We ran r²SCAN on CsHHfF6 (P1) (remark: doubtful) and found that its hole effective mass mh* harmonically averaged over directions is 6.606 mₑ.